Within r2SCAN+U, FeCrO(PO4) (Pnnm) is found to have a bulk modulus K of 119 GPa.
La8 Pd9 Se12 (#122) was studied in r2SCAN meta-GGA, where its bulk modulus K equals 74 GPa.
Within r2SCAN meta-GGA, Mg2PN3 (Cc) is found to have a bulk modulus K of 159 GPa.
Sc2Hf3N6 (C2/m) was studied in r2SCAN meta-GGA, where its bulk modulus K equals 201 GPa.
Within r2SCAN meta-GGA, GdMoN3 (C2/c) is found to have a bulk modulus K of 67 GPa.
Within r2SCAN meta-GGA, OsPtAg (R-3m) is found to have a bulk modulus K of 222 GPa.
Hf2TaOs4In (P4/mmm) was studied in r2SCAN meta-GGA, where its bulk modulus K equals 251 GPa.
Ba1 Sc6 Se9 (#162) was studied in r2SCAN meta-GGA, where its bulk modulus K equals 44 GPa.
TiAl2Ge (I-4m2) was studied in DFT-LDA, where its bulk modulus K equals 119 GPa.
CeRu2P2 (I4/mmm) was studied in r2SCAN meta-GGA, where its bulk modulus K equals 140 GPa.
LiEuAs (Pnma) was studied in r2SCAN meta-GGA, where its bulk modulus K equals 43 GPa.
Within DFT (PBEsol), potassium dimolybdate (#2) is found to have a bulk modulus K of 25 GPa.
As1 S1 Ta4 (#99) was studied in r2SCAN meta-GGA, where its bulk modulus K equals 115 GPa.
Within r2SCAN meta-GGA, Be4 Cd1 Te5 (#31) is found to have a bulk modulus K of 53 GPa.
In1 S1 Se1 Tl1 (#160) was studied in r2SCAN+rVV10, where its bulk modulus K equals 53 GPa.
Ba7 Hf4 K1 O24 Ta4 (#215) was studied in r2SCAN meta-GGA, where its bulk modulus K equals 183 GPa.
Within r2SCAN meta-GGA, Cd1 K2 S4 Th1 (#10) is found to have a bulk modulus K of 43 GPa.
Ru2VIn (Fm-3m) was studied in r2SCAN+rVV10, where its bulk modulus K equals 239 GPa.
CaCo3O6 (Cmcm) was studied in r2SCAN meta-GGA, where its bulk modulus K equals 133 GPa.
Ba8Bi3SbSe2 (C2) was studied in r2SCAN meta-GGA, where its bulk modulus K equals 26 GPa.
Within r2SCAN meta-GGA, Hf7 N8 (#2) is found to have a bulk modulus K of 250 GPa.
Within r2SCAN meta-GGA, Cr1 O4 Rb1 Ti1 (#11) is found to have a bulk modulus K of 84 GPa.
Within r2SCAN+rVV10, thiospinel CuIr2S4 (#227) is found to have a bulk modulus K of 131 GPa.
Within r2SCAN meta-GGA, Al6 Au1 La1 (#123) is found to have a bulk modulus K of 86 GPa.